{"formula": "(10-10)-oriented wurtzite BP surface", "sg": "P6₃mc", "case": "16.5 Å film", "xc": "PET-OMAD-S (machine-learned potential)", "surface energy γ [J m-2]": 1.7}